Calculated properties

## VB2(10-12)/Ca4As2O(001) contact
r2SCAN+rVV10 with HSE06 band edges results
remark: this method failed a lab check: a barrier's change between two metals on one substrate
electron barrier: 0.589 eV
hole barrier: 1.27 eV

## V(100)/As2Se3(010) contact, fit 2
r2SCAN+rVV10 with HSE06 band edges results
remark: this method failed a lab check: a barrier's change between two metals on one substrate
electron barrier: 1.14 eV
hole barrier: 0.821 eV

## HfMo2(110)/NaInSe2(01-12) contact
r2SCAN+rVV10 with HSE06 band edges results
remark: this method failed a lab check: a barrier's change between two metals on one substrate
electron barrier: -0.0642 eV
hole barrier: 1.85 eV

## Lu(0001)/Ba3Nb2O8(0001) contact
r2SCAN+rVV10 with HSE06 band edges results
remark: this method failed a lab check: a barrier's change between two metals on one substrate
electron barrier: 1.54 eV
hole barrier: 4.65 eV

## P-3m1 Ti2O(0001) on P41212 SiO2(101)
r2SCAN+rVV10 with HSE06 band edges results
remark: this method failed a lab check: a barrier's change between two metals on one substrate
electron barrier: 2.05 eV
hole barrier: 5.50 eV

## PtS2 monolayer on a TiSe2 electrode
r2SCAN+rVV10 with HSE06 band edges results
remark: this method failed a lab check: a barrier's change between two contacts, against spectra
electron barrier: 1.21 eV
hole barrier: 1.44 eV

## P63/mmc C(0001) on Pnma Ca2GeO4(100)
r2SCAN+rVV10 with HSE06 band edges results
remark: this method failed a lab check: a barrier's change between two metals on one substrate
electron barrier: 4.01 eV
hole barrier: 1.45 eV

## RhSi on InAlP2(110)
r2SCAN with HSE06 band edges results
remark: this method failed a lab check: a barrier's change between two contacts on one III–V crystal; this method failed a lab check: a barrier's change between two nitrides or other such compounds on Si or Ge
electron barrier: 1.14 eV
hole barrier: 1.10 eV

## TiSi on AlGaAs2(110)
r2SCAN with HSE06 band edges results
remark: this method failed a lab check: a barrier's change between two contacts on one III–V crystal; this method failed a lab check: a barrier's change between two nitrides or other such compounds on Si or Ge
electron barrier: 0.862 eV
hole barrier: 0.877 eV

## Au(111)/Rb2Te(111) contact
r2SCAN+rVV10 with HSE06 band edges results
remark: this method failed a lab check: a barrier's change between two metals on one substrate
electron barrier: 1.00 eV
hole barrier: 1.52 eV

## CoGe2(111)/AlN(10-10) contact, fit 4
r2SCAN+rVV10 with HSE06 band edges results
remark: this method failed a lab check: a barrier's change between two metals on one substrate
electron barrier: 2.36 eV
hole barrier: 3.28 eV

## Ag(001)/ZrO2(101) (tetragonal zirconia structure) interface
r2SCAN+rVV10 with HSE06 band edges results
electron barrier: 1.32 eV

## ThTe(111)/monoclinic ZrO2(110) contact
r2SCAN+rVV10 with HSE06 band edges results
remark: this method failed a lab check: a barrier's change between two metals on one substrate
electron barrier: 0.550 eV
hole barrier: 4.65 eV

## MnPt(110)/RbDyO2(10-14) contact
r2SCAN+rVV10 with HSE06 band edges results
remark: this method failed a lab check: a barrier's change between two metals on one substrate; 4f levels left out
electron barrier: 2.00 eV
hole barrier: 3.03 eV

## Pt(100)/TiO2(112) [I41/amd] contact
r2SCAN+rVV10 with HSE06 band edges results
remark: this method failed a lab check: a barrier's change between two metals on one substrate
electron barrier: 0.872 eV
hole barrier: 2.72 eV
measured: Pt on TiO2 (rutile): Schottky barrier for electrons = 0 eV (n-type, in hydrogen atmosphere)

## cubic TaN(100)/BaAgSb(10-10) contact
r2SCAN+rVV10 with HSE06 band edges results
remark: this method failed a lab check: a barrier's change between two metals on one substrate
electron barrier: 0.138 eV
hole barrier: 0.217 eV

## VIr3(100)/SrTiO3(100) contact
r2SCAN+rVV10 with HSE06 band edges results
remark: this method failed a lab check: a barrier's change between two metals on one substrate
electron barrier: 0.483 eV
hole barrier: 2.85 eV

## Bi(0001)/Mg4Ta2O9(0001) contact
r2SCAN+rVV10 with HSE06 band edges results
remark: this method failed a lab check: a barrier's change between two metals on one substrate
electron barrier: 3.21 eV
hole barrier: 2.67 eV

## Ge(110) contacted by Fe
r2SCAN with HSE06 band edges results
electron barrier: 0.524 eV
hole barrier: 0.129 eV
measured: Fe on Ge: Schottky barrier for electrons = 0.42 eV (300 K, n-type)

## PdTe(10-10)/tetragonal PbTiO3(100) contact
r2SCAN+rVV10 with HSE06 band edges results
remark: this method failed a lab check: a barrier's change between two metals on one substrate
electron barrier: 1.78 eV
hole barrier: 1.08 eV

## Ta(111)/BaTe3(101) contact, fit 2
r2SCAN+rVV10 with HSE06 band edges results
remark: this method failed a lab check: a barrier's change between two metals on one substrate
electron barrier: 0.386 eV
hole barrier: 0.997 eV

## Cmcm CaAg(010) on I4122 CdAs2(100), fit 2
r2SCAN+rVV10 with HSE06 band edges results
remark: this method failed a lab check: a barrier's change between two metals on one substrate
electron barrier: 0.187 eV
hole barrier: 0.722 eV

## amorphous Si0.8Zn0.2O1.8/4H-SiC
r2SCAN with hybrid band edges results
remark: a learned potential made the glass; this method failed a lab check: barrier for electrons
electron barrier: 2.12 eV

## TaP(101)/BeTe(100) contact, fit 2
r2SCAN+rVV10 with HSE06 band edges results
remark: this method failed a lab check: a barrier's change between two metals on one substrate
electron barrier: 1.58 eV
hole barrier: 0.802 eV

## Cu(111)/LaAlO3(10−14) (rhombohedral perovskite type) interface
r2SCAN+rVV10 with HSE06 band edges results
electron barrier: 1.70 eV

## tetragonal MoO2(101)/Ba3P2O8(0001) contact
r2SCAN+rVV10 with HSE06 band edges results
remark: this method failed a lab check: a barrier's change between two metals on one substrate
electron barrier: 1.90 eV
hole barrier: 5.16 eV

## Re(10-10)/Bi2O2Se(112) contact
r2SCAN+rVV10 with HSE06 band edges results
remark: this method failed a lab check: a barrier's change between two metals on one substrate
electron barrier: -0.494 eV
hole barrier: 1.44 eV

## Pd(111)/ScPO4(100) (zircon type) interface
r2SCAN+rVV10 with HSE06 band edges results
electron barrier: 2.67 eV

## AlSb(001) contacted by TiGe2
r2SCAN with HSE06 band edges results
remark: this method failed a lab check: a barrier's change between two contacts on one III–V crystal; this method failed a lab check: a barrier's change between two nitrides or other such compounds on Si or Ge
electron barrier: 0.804 eV
hole barrier: 0.767 eV

## Cu(100)/KYS2(10-11) contact
r2SCAN+rVV10 with HSE06 band edges results
remark: this method failed a lab check: a barrier's change between two metals on one substrate
electron barrier: 0.706 eV
hole barrier: 2.55 eV

## PdSi(101)/rhombohedral BaTiO3(11-20) contact
r2SCAN+rVV10 with HSE06 band edges results
remark: this method failed a lab check: a barrier's change between two metals on one substrate
electron barrier: 0.224 eV
hole barrier: 3.44 eV

## Cu(111)/CuGaS2(101) contact
r2SCAN+rVV10 with HSE06 band edges results
remark: this method failed a lab check: a barrier's change between two metals on one substrate
electron barrier: 1.19 eV
hole barrier: 0.995 eV
measured: Cu on CuGaS2: Schottky barrier for holes = 0.9 eV (effective, ideality factor 1.5, I/V)